{"formula": "Rh₅Ga₂Sb", "sg": "Pbam", "xc": "DFT-r2SCAN", "Rh-4d N(EF) per eV per Rh atom": 1.03, "Ga-4s N(EF) per eV per Ga atom": 0.022, "Ga-4p N(EF) per eV per Ga atom": 0.059, "Sb-5s N(EF) per eV per Sb atom": 0.020, "Sb-5p N(EF) per eV per Sb atom": 0.14}